Simulation summary

[rev-vdW-DF2] CH3N(a) → CH3(a) + N(a) on the Ru(10-11) facet (remark: this method missed its lab check): activation energy (Ea) relative to the adsorbed reactant state = 1.68 eV
[RPBE//rev-vdW-DF2] the reaction Al(CH3)2Cl* → Al(CH3)2* + Cl* on Mo(111): activation energy (Ea) relative to the adsorbed reactant state = 0.34 eV, energy of the activated complex relative to the reactant in the gas phase = -1.76 eV